First-principles data

According to r2SCAN, rhombohedral ordered LiTa0.5Nb0.5O3 (R3) has a mean on site force constant (Li) of 49 N/m, a mean on site force constant (Ta) of 527 N/m, a mean on site force constant (Nb) of 499 N/m and a mean on site force constant (O) of 223 N/m.